Simulation summary

We ran DFT (PBEsol) on a (010) slab of monoclinic KLaC2O6 (space group #8) (slab thickness = 7.8 Å) and found that its surface formation energy is 0.3 J/m^2.
When a (001) slab of rocksalt NiO (slab thickness = 10.2 Å) is calculated with DFT (PBEsol) (remark: doubtful), the work function is 4.7 eV. In experiments on NiO (Fm-3m), the work function is 6.3 eV (photoemission spectroscopy).